Relaxed structures from a DFT study of these cases:
- C on Si's site with added F near the interface of nitrided SiO2 on the polar faces of 4H-SiC
- C on Si's site near the interface of nitrided SiO2 on the polar faces of 4H-SiC

They can include metastable forms and reference structures, such as a clean host or a free molecule. Learned potentials proposed many of the starting structures, and made any amorphous part.

A periodic cell (C84FH3N13O62Si121, net moment 1 μB), relaxed in r2SCAN:
284
Lattice="11.0972 0 0 -0.4268 11.089 0 -0.4669 -0.38 26.8402" pbc="T T T"
C 7.985 0.701 0.545
C 2.029 2.061 0.708
C 3.286 7.29 0.699
C 0.206 7.945 0.69
C 10.129 2.94 0.799
C 6.341 6.512 0.758
N 5.005 1.376 0.93
C 1.215 5.056 0.867
N 8.375 8.782 0.893
N 5.405 9.563 0.871
N 2.448 10.247 0.944
N 10.543 10.968 0.901
N 7.095 3.606 0.98
N 4.194 4.283 0.978
N 9.249 5.82 1.013
Si 9.728 1.134 1.31
Si 5.028 7.849 1.283
Si 1.992 8.549 1.338
Si 10.046 9.286 1.302
Si 7.104 10.005 1.256
Si 1.576 0.325 1.359
Si 6.681 1.9 1.357
Si 3.757 2.587 1.367
Si 0.764 3.33 1.429
Si 8.777 4.133 1.439
Si 5.843 4.774 1.444
Si 2.944 5.513 1.429
Si 8.049 7.072 1.41
Si 4.138 10.756 1.364
Si -0.159 6.246 1.47
C 9.684 1.131 3.217
C 6.709 1.853 3.249
C 4.994 7.766 3.201
C 1.99 8.493 3.235
C 10.126 9.235 3.218
C 7.13 10.024 3.188
C 1.577 0.378 3.252
C 3.71 2.588 3.265
C 0.746 3.33 3.299
C 8.833 4.083 3.307
C 5.855 4.823 3.313
C 2.881 5.558 3.3
C -0.119 6.28 3.324
C 7.981 7.05 3.286
C 4.141 10.73 3.252
Si 6.277 0.135 3.878
Si 3.285 0.867 3.896
Si 0.3 1.602 3.893
Si 8.408 2.348 3.896
Si 5.422 3.083 3.908
Si 2.451 3.824 3.924
Si 10.548 4.554 3.934
Si 7.558 5.32 3.932
Si 4.58 6.056 3.913
Si 1.59 6.78 3.914
Si 9.693 7.531 3.913
Si 6.7 8.292 3.861
Si 3.711 9.001 3.862
Si 0.722 9.739 3.878
Si 8.838 10.486 3.85
C 6.277 0.13 5.778
C 3.289 0.868 5.792
C 0.3 1.604 5.79
C 8.412 2.345 5.791
C 5.423 3.084 5.8
C 2.443 3.827 5.814
C 10.551 4.558 5.818
C 7.56 5.311 5.817
C 4.573 6.053 5.804
C 1.587 6.782 5.805
C 9.694 7.525 5.802
C 6.696 8.273 5.769
C 3.713 8.997 5.767
C 0.729 9.738 5.778
C 8.838 10.48 5.76
Si 1.584 0.373 6.412
Si 9.691 1.112 6.41
Si 6.704 1.852 6.413
Si 3.716 2.59 6.433
Si 0.736 3.326 6.434
Si 8.839 4.069 6.427
Si 5.848 4.814 6.426
Si 2.867 5.554 6.438
Si -0.121 6.289 6.428
Si 7.981 7.042 6.419
Si 4.994 7.777 6.413
Si 2.01 8.508 6.412
Si 10.119 9.253 6.405
Si 7.13 9.991 6.401
Si 4.143 10.722 6.404
C 1.588 0.372 8.302
C 9.694 1.112 8.3
C 6.703 1.855 8.298
C 3.712 2.591 8.324
C 0.737 3.324 8.325
C 8.84 4.069 8.311
C 5.845 4.811 8.311
C 2.862 5.549 8.33
C -0.122 6.285 8.316
C 7.981 7.038 8.311
C 4.99 7.769 8.303
C 2.007 8.508 8.302
C 10.121 9.253 8.292
C 7.131 9.985 8.293
C 4.143 10.719 8.297
Si -0.115 -0.117 8.929
Si 7.982 0.621 8.924
Si 4.996 1.356 8.933
Si 10.125 2.837 8.941
Si 7.128 3.582 8.933
Si 9.264 5.797 8.937
Si 6.269 6.538 8.938
Si 0.297 8.018 8.93
Si 8.42 8.767 8.935
Si 5.423 9.488 8.933
Si 2.436 10.227 8.937
Si 2.009 2.085 8.968
Si 4.143 4.316 8.963
Si 1.155 5.049 8.964
Si 3.282 7.28 8.952
C -0.108 -0.113 10.819
C 7.979 0.622 10.811
C 4.994 1.355 10.817
C 10.132 2.836 10.835
C 7.132 3.586 10.82
C 9.264 5.798 10.83
C 6.269 6.538 10.831
C 0.286 8.017 10.817
C 8.429 8.775 10.837
C 5.42 9.477 10.83
C 2.439 10.214 10.832
C 2.005 2.069 10.885
C 4.143 4.317 10.865
C 1.151 5.045 10.873
C 3.27 7.28 10.854
Si 9.693 1.106 11.421
Si 6.698 1.862 11.43
Si 8.847 4.064 11.439
Si 7.983 7.045 11.426
Si 7.123 9.987 11.443
Si 4.148 10.72 11.442
Si 1.594 0.317 11.509
Si 3.715 2.58 11.485
Si 0.739 3.318 11.507
Si 5.861 4.814 11.475
Si 2.858 5.555 11.494
Si -0.129 6.3 11.464
Si 4.98 7.75 11.476
Si 1.967 8.503 11.478
Si 10.149 9.275 11.468
C 9.673 1.087 13.286
C 6.702 1.87 13.298
C 8.851 4.054 13.34
C 7.992 7.073 13.286
C 7.123 9.978 13.328
C 4.153 10.705 13.327
C 3.717 2.551 13.36
C 0.743 3.127 13.393
C 5.891 4.828 13.39
C 2.854 5.578 13.371
C -0.148 6.322 13.36
C 4.945 7.737 13.388
C 1.848 8.569 13.382
C 10.283 9.33 13.397
C 1.571 0.113 13.479
Si 6.266 0.148 13.94
Si 0.279 1.388 13.94
Si 8.416 2.336 13.907
Si 10.552 4.598 13.908
Si 7.633 5.349 13.929
Si 9.687 7.623 13.919
Si 3.648 9.004 13.892
Si 8.818 10.499 13.943
Si 3.309 0.812 14.007
Si 5.441 3.102 13.992
Si 4.56 5.994 14.043
Si 6.676 8.262 13.96
C 0.724 9.638 13.969
Si 2.493 3.863 14.059
Si 1.545 6.749 14.059
C 0.821 3.952 14.901
H 6.679 8.246 15.44
F 0.195 1.312 15.54
O 8.408 2.177 15.542
O 7.954 5.49 15.537
O 3.513 8.966 15.513
N 0.721 9.448 15.507
O 3.625 0.943 15.627
N 9.474 7.834 15.617
O 8.515 10.705 15.565
N 6.292 0.413 15.682
H 0.616 3.278 15.724
O 4.588 5.719 15.685
N 5.387 3.101 15.753
N 1.647 6.844 15.826
Si 7.919 0.751 16.18
Si 2.102 8.523 16.177
Si 5.038 1.463 16.29
Si 8.971 6.397 16.423
Si -0.607 8.894 16.537
Si 5.021 4.514 16.715
O 10.34 5.54 16.738
Si 0.612 6.356 17.14
O 0.06 7.829 17.592
O 6.146 5.189 17.689
O 8.193 6.869 17.729
O 2.481 8.67 17.723
O 9.896 9.859 17.7
O 7.905 0.895 17.756
O 3.937 3.967 17.832
O 4.861 1.524 17.905
Si 6.867 6.381 18.504
O 1.159 5.775 18.573
O 5.922 7.685 18.683
Si 4.001 2.63 18.759
O 0.246 0.791 18.884
O 2.499 2.104 19.026
Si 10.037 10.538 19.16
Si 7.623 0.376 19.251
Si 2.416 8.976 19.292
O 5.998 10.366 19.292
O 2.06 10.549 19.411
Si 1.692 0.858 19.618
Si 5.492 8.867 19.706
O 8.556 10.753 19.704
O 7.449 5.835 19.904
O 3.898 8.82 19.9
Si 0.678 6.463 19.999
O 1.397 7.936 20.024
O 7.465 1.719 20.134
O 10.139 6.267 20.09
O 4.675 2.824 20.209
O -0.362 9.873 20.511
Si 8.815 5.54 20.721
O 8.951 3.909 20.825
O 6.149 8.486 21.128
O 1.382 0.939 21.222
Si 7.96 2.717 21.321
O 1.201 5.753 21.364
Si 5.165 2.628 21.733
Si 0.202 10.699 21.815
O 6.59 3.389 21.892
O 5.465 1.083 22.149
O 7.569 10.453 22.123
O 8.574 6.128 22.199
O 8.696 1.849 22.482
Si 6.584 9.228 22.478
O 4.025 3.132 22.749
O 10.505 -0.006 22.778
O 1.268 9.924 22.767
Si 8.958 0.327 22.984
Si 1.306 5.815 22.972
O 5.315 9.827 23.275
O 2.36 6.943 23.447
O 7.345 8.174 23.393
Si 5.281 0.259 23.532
O 1.854 4.389 23.47
Si 7.732 6.621 23.465
O 6.395 5.725 23.66
O -0.083 6.129 23.729
O 3.714 0.253 23.842
Si 3.192 3.681 24.01
Si 2.037 10.378 24.13
O 8.59 0.012 24.548
O 4.597 7.339 24.715
O 6.122 0.895 24.786
O 4.189 4.707 24.768
Si 5.299 5.877 24.829
O 8.643 6.557 24.781
Si 2.998 7.548 24.793
O 2.58 9.085 24.913
O 2.635 2.566 25.047
O 1.508 0.15 25.103
Si 10.127 6.059 25.082
O -0.057 2.171 25.205
O 8.268 2.369 25.347
Si 7.59 0.872 25.508
O 9.97 4.479 25.457
Si 1.425 1.668 25.666
Si 9.73 2.919 25.819
O 2.519 6.727 26.12
O -0.294 7.146 26.119
O 6.133 5.855 26.209
H 0.79 4.683 26.617

A periodic cell (C84FH3N13O62Si121, net moment 1 μB), relaxed in r2SCAN:
284
Lattice="11.0972 0 0 -0.4268 11.089 0 -0.4669 -0.38 26.8402" pbc="T T T"
C 7.982 0.703 0.54
C 2.023 2.063 0.711
C 3.284 7.297 0.699
C 0.207 7.952 0.693
C 10.124 2.945 0.793
C 6.337 6.522 0.765
N 5 1.378 0.924
C 1.209 5.062 0.861
N 8.37 8.788 0.891
N 5.401 9.568 0.87
N 2.445 10.251 0.941
N 10.539 10.973 0.896
N 7.089 3.61 0.97
N 4.188 4.286 0.974
N 9.244 5.828 1.011
Si 9.724 1.138 1.306
Si 6.676 1.903 1.35
Si 5.023 7.857 1.29
Si 1.99 8.554 1.34
Si 10.042 9.291 1.299
Si 7.099 10.009 1.257
Si 1.572 0.327 1.359
Si 3.753 2.59 1.364
Si 0.759 3.335 1.424
Si 8.771 4.139 1.432
Si 5.837 4.779 1.437
Si 2.939 5.519 1.424
Si 8.044 7.08 1.413
Si 4.134 10.759 1.364
Si -0.164 6.253 1.469
C 1.573 0.378 3.249
C 9.677 1.134 3.212
C 6.704 1.855 3.242
C 4.988 7.774 3.205
C 1.987 8.499 3.235
C 10.12 9.24 3.212
C 7.123 10.029 3.188
C 3.708 2.591 3.26
C 0.74 3.334 3.291
C 8.824 4.087 3.299
C 5.85 4.829 3.303
C 2.877 5.565 3.293
C -0.125 6.288 3.318
C 7.974 7.058 3.285
C 4.136 10.733 3.252
Si 8.831 10.486 3.847
Si 6.27 0.139 3.882
Si 3.281 0.869 3.894
Si 0.294 1.603 3.884
Si 8.4 2.351 3.89
Si 5.422 3.088 3.899
Si 2.449 3.829 3.913
Si 10.54 4.56 3.921
Si 7.551 5.328 3.925
Si 4.577 6.063 3.908
Si 1.586 6.787 3.91
Si 9.684 7.538 3.908
Si 6.693 8.298 3.867
Si 3.705 9.007 3.87
Si 0.716 9.739 3.876
C 6.269 0.133 5.786
C 3.284 0.869 5.788
C 0.293 1.602 5.777
C 8.404 2.346 5.784
C 5.428 3.09 5.787
C 2.442 3.832 5.797
C 10.54 4.565 5.798
C 7.55 5.322 5.805
C 4.573 6.062 5.797
C 1.581 6.788 5.8
C 9.681 7.534 5.792
C 6.686 8.279 5.777
C 3.704 9.002 5.778
C 0.719 9.733 5.774
C 8.828 10.475 5.755
Si 1.576 0.366 6.401
Si 9.682 1.105 6.393
Si 6.699 1.854 6.421
Si 3.725 2.596 6.409
Si 0.728 3.332 6.402
Si 8.825 4.079 6.406
Si 5.845 4.819 6.422
Si 2.87 5.561 6.418
Si -0.136 6.299 6.406
Si 7.972 7.047 6.421
Si 4.984 7.783 6.425
Si 2 8.511 6.423
Si 10.109 9.253 6.409
Si 7.121 9.993 6.414
Si 4.134 10.726 6.42
C 1.58 0.36 8.283
C 9.681 1.095 8.273
C 6.695 1.853 8.313
C 3.733 2.599 8.284
C 0.726 3.334 8.279
C 8.818 4.08 8.279
C 5.839 4.815 8.31
C 2.87 5.561 8.298
C -0.144 6.301 8.282
C 7.972 7.041 8.317
C 4.979 7.778 8.322
C 1.996 8.509 8.322
C 10.111 9.251 8.303
C 7.12 9.986 8.313
C 4.132 10.722 8.321
Si -0.123 -0.117 8.931
Si 7.978 0.621 8.942
Si 2.033 2.085 8.874
Si 10.086 2.828 8.862
Si 7.12 3.583 8.938
Si 1.154 5.09 8.884
Si 9.257 5.795 8.929
Si 6.259 6.542 8.942
Si 0.284 8.012 8.941
Si 4.985 1.358 8.959
Si 4.134 4.319 8.951
Si 3.27 7.28 8.968
Si 8.41 8.767 8.952
Si 5.412 9.495 8.967
Si 2.426 10.228 8.968
C 2.046 2.087 10.719
C 10.079 2.819 10.711
C 1.154 5.103 10.743
C -0.111 -0.118 10.834
C 7.981 0.621 10.841
C 7.123 3.583 10.832
C 9.256 5.784 10.833
C 6.255 6.54 10.831
C 0.269 7.99 10.848
C 4.977 1.354 10.862
C 4.132 4.321 10.857
C 3.249 7.278 10.891
C 8.424 8.768 10.864
C 5.408 9.487 10.876
C 2.416 10.221 10.888
Si 0.727 3.328 11.139
Si 9.708 1.121 11.43
Si 8.852 4.042 11.433
Si 7.968 7.028 11.429
Si 1.589 0.419 11.471
Si 6.687 1.858 11.461
Si 3.692 2.591 11.511
Si 5.846 4.814 11.47
Si 2.832 5.532 11.49
Si -0.137 6.251 11.483
Si 4.967 7.751 11.495
Si 1.936 8.501 11.512
Si 10.153 9.255 11.482
Si 7.125 9.99 11.482
Si 4.126 10.723 11.531
C 0.721 3.367 12.861
C 1.65 0.703 13.302
C 9.737 1.135 13.325
C 6.679 1.862 13.332
C 8.884 4.018 13.348
C 7.949 7.019 13.291
C 3.688 2.594 13.419
C 5.881 4.824 13.37
C 2.817 5.487 13.427
C 4.916 7.718 13.395
C 10.262 9.213 13.442
C 7.162 9.983 13.379
C 4.134 10.686 13.445
C -0.167 6.205 13.459
C 1.778 8.48 13.453
Si 0.344 1.862 13.866
Si 8.41 2.324 13.921
Si 2.215 3.699 13.89
Si -0.399 4.353 13.903
Si 7.62 5.279 13.912
Si 6.274 0.144 14.002
Si 5.419 3.128 14.012
Si 4.543 5.96 14.049
Si 9.613 7.481 13.951
Si 6.661 8.245 13.976
Si 3.627 8.968 13.99
Si 8.89 10.518 13.98
Si 1.532 6.624 14.112
C 0.521 9.06 14.134
Si 3.267 0.78 14.243
C 0.719 3.283 15.181
F 2.153 10.694 15.267
O 7.881 5.359 15.54
H 6.653 8.21 15.456
N 0.552 9.04 15.483
O 8.493 2.169 15.56
O 3.556 8.639 15.594
O 8.652 10.704 15.613
N 6.401 0.431 15.744
O 3.84 1.357 15.715
O 4.57 5.707 15.694
N 9.351 7.664 15.653
N 5.617 3.22 15.775
N 1.637 6.678 15.901
Si 8.031 0.746 16.209
Si 2.097 8.351 16.214
H 0.698 3.232 16.268
Si 5.268 1.611 16.362
Si 8.956 6.175 16.417
O 10.353 5.329 16.63
Si 10.331 8.644 16.646
Si 5.077 4.548 16.734
Si 0.568 6.159 17.17
O -0.066 7.585 17.658
O 2.196 8.832 17.718
O 8.052 0.906 17.784
O 3.957 3.946 17.799
O 6.111 5.241 17.783
O 8.352 6.584 17.822
O 9.829 9.681 17.772
O 5.132 1.64 17.991
O 1.124 5.617 18.612
Si 6.955 6.349 18.575
O 6.208 7.777 18.636
O 0.457 0.566 18.743
Si 4.104 2.646 18.775
O 2.646 1.981 19.012
Si 10.11 10.459 19.169
Si 7.719 0.418 19.279
Si 2.458 8.922 19.3
O 6.109 10.389 19.31
Si 1.812 0.766 19.626
O 4.007 8.663 19.622
Si 5.599 8.876 19.646
O 2.241 10.477 19.672
O 9.117 -0.213 19.765
O 7.441 5.838 20.021
Si 0.698 6.385 20.022
O 1.488 7.825 20.011
O 10.157 6.257 20.148
O 7.49 1.753 20.151
O 4.689 2.933 20.251
O -0.305 9.787 20.517
Si 8.837 5.536 20.793
O 8.985 3.909 20.879
O 6.091 8.494 21.131
O 1.309 0.943 21.176
Si 7.986 2.719 21.363
O 1.215 5.691 21.394
Si 5.182 2.666 21.763
Si 0.209 10.675 21.807
O 6.623 3.39 21.948
O 5.453 1.104 22.141
O 7.55 10.446 22.108
O 8.615 6.126 22.268
O 8.724 1.825 22.499
Si 6.555 9.23 22.475
O 10.496 -0.074 22.765
O 4.045 3.155 22.788
O 1.299 9.944 22.76
Si 8.958 0.295 22.982
Si 1.309 5.803 23.002
O 5.295 9.843 23.272
O 2.354 6.951 23.447
O 7.321 8.177 23.385
Si 5.277 0.281 23.528
O 1.86 4.392 23.532
Si 7.734 6.635 23.5
O 6.406 5.724 23.679
O -0.084 6.132 23.742
O 3.714 0.283 23.851
Si 3.205 3.687 24.052
Si 2.046 10.395 24.134
O 8.583 -0.013 24.544
O 4.599 7.346 24.696
O 6.129 0.907 24.776
O 4.199 4.715 24.809
Si 5.303 5.889 24.84
O 8.644 6.604 24.817
Si 3.002 7.56 24.79
O 2.592 9.1 24.908
O 1.501 0.156 25.1
O 2.653 2.56 25.075
Si 10.122 6.071 25.095
O -0.047 2.19 25.201
O 8.279 2.356 25.333
Si 7.595 0.865 25.503
O 9.945 4.487 25.45
Si 1.426 1.672 25.675
Si 9.73 2.923 25.814
O 2.527 6.741 26.117
O -0.278 7.149 26.124
O 6.142 5.89 26.214
H 0.784 4.69 26.61

A periodic cell (C84FH3N13O62Si121, charge -1), relaxed in r2SCAN:
284
Lattice="11.0972 0 0 -0.4268 11.089 0 -0.4669 -0.38 26.8402" pbc="T T T"
C 7.993 0.698 0.561
C 2.039 2.055 0.717
C 3.295 7.278 0.688
C 0.215 7.935 0.677
C 10.14 2.934 0.809
C 6.347 6.504 0.753
N 5.014 1.37 0.94
C 1.225 5.049 0.875
N 8.382 8.777 0.897
N 5.414 9.558 0.878
N 10.552 10.963 0.908
N 7.104 3.599 0.988
N 4.204 4.276 0.984
N 9.256 5.812 1.016
N 2.458 10.242 0.95
Si 9.738 1.129 1.322
Si 5.035 7.842 1.284
Si 2.002 8.54 1.331
Si 10.055 9.278 1.302
Si 7.112 10 1.268
Si 1.587 0.319 1.368
Si 6.689 1.895 1.371
Si 3.766 2.582 1.377
Si 0.775 3.324 1.439
Si 8.786 4.126 1.448
Si 5.851 4.769 1.449
Si 2.954 5.507 1.436
Si 8.055 7.064 1.411
Si 4.147 10.75 1.374
Si -0.151 6.239 1.47
C 9.693 1.126 3.227
C 5.002 7.761 3.205
C 2 8.486 3.233
C 10.135 9.228 3.219
C 7.138 10.02 3.197
C 1.586 0.372 3.259
C 6.718 1.849 3.26
C 3.72 2.584 3.273
C 0.755 3.325 3.307
C 8.841 4.078 3.315
C 5.864 4.819 3.317
C 2.891 5.554 3.305
C -0.111 6.277 3.324
C 7.988 7.045 3.288
C 4.151 10.725 3.26
Si 6.286 0.132 3.893
Si 3.295 0.862 3.906
Si 0.308 1.597 3.903
Si 8.416 2.344 3.909
Si 5.432 3.081 3.919
Si 2.46 3.82 3.934
Si 10.557 4.551 3.941
Si 7.566 5.317 3.941
Si 4.589 6.052 3.923
Si 1.599 6.775 3.92
Si 9.7 7.526 3.919
Si 6.708 8.286 3.871
Si 3.719 8.996 3.871
Si 0.732 9.731 3.882
Si 8.847 10.479 3.859
C 6.287 0.13 5.791
C 3.298 0.865 5.799
C 0.307 1.6 5.795
C 8.419 2.342 5.802
C 5.434 3.083 5.809
C 2.451 3.824 5.819
C 10.559 4.556 5.822
C 7.568 5.311 5.824
C 4.584 6.05 5.813
C 1.595 6.779 5.81
C 9.701 7.522 5.806
C 6.705 8.271 5.779
C 3.721 8.995 5.777
C 0.737 9.732 5.78
C 8.847 10.474 5.767
Si 1.59 0.367 6.418
Si 9.699 1.107 6.421
Si 6.713 1.852 6.436
Si 3.727 2.589 6.44
Si 0.743 3.323 6.443
Si 8.846 4.07 6.439
Si 5.859 4.812 6.444
Si 2.877 5.551 6.447
Si -0.114 6.287 6.438
Si 7.99 7.039 6.436
Si 5.002 7.774 6.429
Si 2.017 8.505 6.425
Si 10.127 9.248 6.418
Si 7.139 9.988 6.417
Si 4.153 10.722 6.421
C 1.593 0.367 8.299
C 9.699 1.106 8.304
C 6.711 1.859 8.322
C 3.725 2.592 8.322
C 0.742 3.32 8.326
C 8.846 4.073 8.315
C 5.857 4.81 8.328
C 2.873 5.547 8.333
C -0.116 6.285 8.319
C 7.992 7.036 8.326
C 4.999 7.769 8.316
C 2.015 8.506 8.311
C 10.13 9.25 8.303
C 7.139 9.984 8.306
C 4.155 10.725 8.312
Si -0.108 -0.118 8.944
Si 7.989 0.621 8.947
Si 10.12 2.835 8.942
Si 0.304 8.011 8.95
Si 2.444 10.23 8.945
Si 5 1.367 8.962
Si 2.026 2.078 8.96
Si 7.147 3.587 8.969
Si 4.153 4.314 8.976
Si 1.163 5.052 8.966
Si 9.277 5.794 8.962
Si 6.278 6.539 8.96
Si 3.29 7.277 8.967
Si 8.429 8.766 8.955
Si 5.431 9.488 8.954
C -0.102 -0.113 10.831
C 7.981 0.622 10.831
C 10.115 2.829 10.816
C 6.277 6.541 10.848
C 0.295 8.006 10.835
C 5.426 9.481 10.848
C 2.448 10.224 10.829
C 4.994 1.379 10.855
C 2.028 2.057 10.851
C 7.16 3.597 10.864
C 4.156 4.316 10.871
C 1.158 5.037 10.855
C 9.28 5.795 10.855
C 3.275 7.275 10.866
C 8.438 8.775 10.85
Si 9.696 1.107 11.444
Si 0.734 3.282 11.43
Si 7.995 7.044 11.45
Si 1.602 0.325 11.519
Si 6.708 1.872 11.466
Si 3.698 2.605 11.534
Si 8.885 4.072 11.516
Si 5.87 4.816 11.503
Si 2.863 5.538 11.498
Si -0.114 6.278 11.51
Si 4.984 7.75 11.5
Si 1.978 8.519 11.476
Si 10.16 9.27 11.491
Si 7.133 9.987 11.468
Si 4.154 10.733 11.457
C 0.729 3.188 13.249
C 9.687 1.103 13.311
C 6.706 1.888 13.328
C 8.007 7.072 13.297
C 7.14 9.985 13.35
C 4.16 10.739 13.328
C 5.897 4.831 13.405
C 2.848 5.553 13.364
C -0.103 6.288 13.412
C 4.945 7.739 13.409
C 1.872 8.613 13.352
C 10.296 9.322 13.412
C 1.569 0.155 13.488
C 3.659 2.618 13.453
C 8.929 4.08 13.455
Si 0.302 1.493 13.927
Si 9.714 7.595 13.946
Si 3.657 9.036 13.9
Si 6.277 0.157 13.952
Si 3.298 0.835 14.031
Si 8.431 2.358 13.954
Si 5.424 3.115 14.023
Si 7.645 5.352 13.963
Si 1.609 6.815 14.021
Si 6.69 8.261 13.978
C 0.726 9.646 13.984
Si 8.849 10.501 13.977
Si 2.246 3.893 14.091
Si -0.324 4.505 14.086
Si 4.542 5.978 14.056
F 0.238 1.482 15.529
H 6.68 8.254 15.456
O 3.518 9.064 15.509
N 0.727 9.432 15.503
O 3.621 0.932 15.648
O 8.4 2.167 15.586
C 0.986 4.378 15.598
O 7.803 5.561 15.573
N 9.437 7.826 15.625
O 8.54 10.708 15.599
N 6.296 0.395 15.695
O 4.541 5.645 15.689
N 1.814 6.892 15.722
N 5.382 3.077 15.784
H 0.722 3.446 16.104
Si 7.922 0.731 16.201
Si 2.129 8.517 16.18
Si 5.039 1.433 16.306
Si 8.882 6.418 16.457
Si -0.508 8.715 16.553
Si 5 4.479 16.745
O 10.148 5.481 16.755
Si 0.727 5.919 16.835
O 0.221 7.554 17.407
O 6.099 5.167 17.73
O 8.072 6.96 17.729
O 2.567 8.701 17.71
O 7.887 0.844 17.78
O 10.059 9.638 17.787
O 4.846 1.472 17.919
O 3.914 3.909 17.852
O 1.165 5.563 18.462
Si 6.808 6.375 18.529
Si 3.958 2.562 18.759
O 5.803 7.623 18.765
O 0.155 0.715 18.943
O 2.453 2.029 19.007
Si 10.032 10.397 19.197
Si 7.611 0.265 19.252
Si 2.371 8.92 19.272
O 5.932 10.319 19.305
O 1.965 10.481 19.425
Si 1.629 0.803 19.62
O 8.503 10.533 19.637
Si 0.673 6.333 19.819
Si 5.408 8.836 19.757
O 7.435 5.797 19.899
O 1.337 7.838 19.898
O 10.13 6.161 19.997
O 3.819 8.806 19.988
O 7.509 1.59 20.172
O 4.628 2.729 20.218
O -0.4 9.812 20.602
Si 8.82 5.472 20.67
O 8.936 3.839 20.79
O 1.362 0.908 21.235
O 6.095 8.488 21.175
Si 7.965 2.648 21.313
O 1.185 5.719 21.277
Si 5.159 2.551 21.726
O 6.582 3.319 21.856
Si 0.199 10.674 21.855
O 7.609 10.417 22.141
O 5.472 1.014 22.167
O 8.601 6.053 22.166
O 8.698 1.825 22.514
Si 6.611 9.203 22.505
O 10.526 -0.01 22.845
O 4.045 3.062 22.765
O 1.28 9.908 22.799
Si 1.312 5.788 22.879
Si 8.971 0.307 23.015
O 1.88 4.367 23.395
Si 7.765 6.563 23.428
O 2.36 6.911 23.408
O 7.394 8.12 23.366
O 5.389 9.807 23.372
Si 5.305 0.23 23.573
O 6.416 5.686 23.652
O -0.055 6.09 23.698
O 3.741 0.204 23.892
Si 3.193 3.66 23.985
Si 2.049 10.343 24.16
O 8.581 -0.005 24.576
O 4.195 4.683 24.746
O 4.596 7.305 24.677
O 6.125 0.916 24.815
Si 5.309 5.851 24.809
O 8.67 6.5 24.751
Si 2.993 7.498 24.766
O 2.567 9.031 24.928
O 2.618 2.567 25.039
O 1.531 0.126 25.136
Si 10.163 6.034 25.055
O -0.056 2.132 25.217
O 8.28 2.366 25.362
Si 7.594 0.873 25.528
O 10.015 4.459 25.464
Si 1.433 1.652 25.675
Si 9.746 2.905 25.829
O 2.54 6.681 26.11
O -0.283 7.132 26.103
O 6.129 5.846 26.201
H 0.804 4.674 26.625
